Calculated properties

r2SCAN run on HfAuB (Cmcm) finished: NN B–B separation = 1.81 Å, closest Hf–B contact distance = 2.48 Å, closest Au–B contact distance = 2.49 Å
r2SCAN+rVV10 run on AuSbS2 (R-3m, No. 166) finished: closest Au–S contact distance = 2.26 Å, closest Sb–S contact distance = 2.74 Å